Calculated properties

Tl3FeCl5 (space group I4/mcm) was studied in DFT-r2SCAN, where its theoretical bandgap equals 0.9 eV.
Within DFT-r2SCAN, the (010) facet of Sc4ZrN5 (scandium zirconium nitride) (space group Immm) is found to have a surface energy per unit area of 1.4 J m⁻².
Within DFT-HSE06, Li2ZrS3 (lithium zirconium sulfide) (space group C2/m) is found to have a theoretical bandgap of 2.3 eV.
Within r²SCAN, with independent particles, PdAu7 intermetallic (space group Fm-3m) is found to have a film extinction coefficient at 193 nm of 1.33, a thin-film refractive index (n) at λ = 193 nm of 1.66 and a film thickness required to reach an optical density of 3 at 193 nm of 81 nm.
Zr3TaN2 (zirconium tantalum nitride) (space group R-3m) was studied in DFT-r2SCAN, where its net magnetization equals 0.0 Bohr magnetons per atom.
AlS (aluminum sulfide) (space group P63/mmc) (temperature: 600, bands: hse06, doping: 19) was studied in Boltzmann transport at a constant relaxation time (r²SCAN's bands fitted to HSE06's, with spin-orbit coupling), where its S (p = 10¹⁹ cm⁻³, T = 600 K, constant τ) equals 445 μV K⁻¹, its hole conductivity effective mass at 600 K and a carrier concentration of 10¹⁹ cm⁻³ equals 0.77 m_0, its Nv*K* (p-type, 10¹⁹ cm⁻³, 600 K) equals 3.0, its p-type power factor maximised over carrier concentration at 600 K for a 10 fs scattering time equals 25.4 μW/(cm K²), its maximum p-type power factor along the best axis at 600 K (τ = 10 fs) equals 58.5 μW/(cm K²) and its p-type power factor anisotropy at 600 K (best-axis peak over worst-axis value at the same doping) equals 6.4.
Within r²SCAN+U, ScV2O6 (scandium vanadium oxide) (space group Cm) is found to have a mean free path at which the normalized cumulative κph reaches 0.5 at 300 K in r²SCAN+U BTE calculations of 7.1 nm and a r2SCAN+U BTE 4ph share of heat-carrying phonon scattering at T = 300 K of 11.8 %.
MgHgS2 (space group P-4m2) (temperature: 300) was studied in DFT-PBEsol, where its κL in the highest-conductivity direction (BTE, PBEsol, 300 K) equals 3.12 W/mK, its average lattice thermal conductivity of the isotopically pure crystal at 300 K (BTE, PBEsol) equals 2.64 W/mK, its 4ph share of the total scattering rate of heat-carrying phonons in a PBEsol phonon BTE calculation at 300 K equals 33.5 %, its Λ50 (PBEsol phonon BTE, 300 K) equals 9.6 nm, its phonon thermal conductivity in the a direction at 300 K from the BTE with PBEsol force constants equals 3.12 W/mK and its κL along b at 300 K (BTE, PBEsol) equals 3.12 W/mK.
Within r²SCANh, forsterite (Mg2SiO4) (space group Pnma) is found to have a net magnetization of 0.0 Bohr magnetons per atom.
CdZnTe2 (cadmium zinc telluride) (space group I-42d) was studied in HSEsol, where its V/N equals 31 Å^3/atom.
Within GLLB-SC, HfSi2O6 (space group C2/c) is found to have a theoretical Eg,dir − Eg (GLLB-SC) of 0.00 eV.
Y2Co2Zn intermetallic (space group Immm) was studied in DFT-PBEsol (remark: the magnetic order is undecided), where its maximum atomic magnetic moment μ_max equals 0.30 Bohr magnetons, its saturation magnetization equals 0.00 T, its absolute DOS spin polarization at EF equals 0.00 % and its energy by which FM order is favored over the best competing order equals -2 meV per magnetic atom.
Within linear response in r²SCAN, Y3Zn4Si4 (yttrium zinc silicide) (space group Immm) is found to have an electron-phonon interaction constant λ of 0.31.
MgGeP2 (space group I-42d) was studied in DFT-r2SCAN, where its K0 equals 71 GPa.
Within r²SCAN+U, Li2Cr3SbO8 (space group P63mc) is found to have a maximum atomic magnetic moment μ_max of 2.40 Bohr magnetons, a saturation magnetization of 0.00 T and an energy by which FM order is favored over the best competing order of -22 meV per magnetic atom.
ScPdGe (scandium palladium germanide) (space group P-62m) was studied in r²SCAN+rVV10, from the optical spectrum, where its conduction-electron plasma energy equals 3.74 eV.
Y2In2Te (yttrium indium telluride) (space group R-3m) was studied in DFT-r2SCAN, where its principal plasma energy ratio ħω_p,mid/ħω_p,max equals 1, its flat-surface absorptance averaged over the solar spectrum equals 44 %, its T_vis (daylight, 10 nm thick film) equals 41 %, its localized surface plasmon resonance quality factor −ε1/ε2 at 633 nm equals 0.30, its reflectance R at λ = 633 nm equals 54 % and its polarization-dependent reflectance difference (633 nm) equals 9 points.
The (110) facet of Ru3Sn7 intermetallic (space group Im-3m) was studied in DFT-r2SCAN, where its surface energy per unit area equals 1.1 J m⁻².
SmAuGa3 intermetallic (space group I4mm) was studied in r²SCAN, from the optical spectrum, where its conduction-electron plasma energy equals 4.42 eV.
a Fe2GeSi(001) slab (space group P4/mmm) (treated as non-magnetic) was studied in DFT-r2SCAN, where its work function equals 4.5 eV.
Within DFT-r2SCAN, the (20-23) facet of NaLi3Sr2Cd12 intermetallic (space group P-6m2) is found to have a surface energy per unit area of 0.7 J m⁻².
LaSeS (space group P21/c) was studied in r²SCAN with spin-orbit coupling, where its signed inversion gap at the r2SCAN level (positive if normal, negative if inverted) equals 1.33 eV.
Within r²SCANh, CuPt-ordered GaAlAs2 is found to have a static dielectric constant ε0 of 11.
Experimentally, Co2TiSi (Fm-3m) has a saturation moment per atom of 0.49 μB (L2_1). Co2TiSi (space group Fm-3m) was studied in DFT-r2SCAN, where its net magnetization equals 0.5 Bohr magnetons per atom.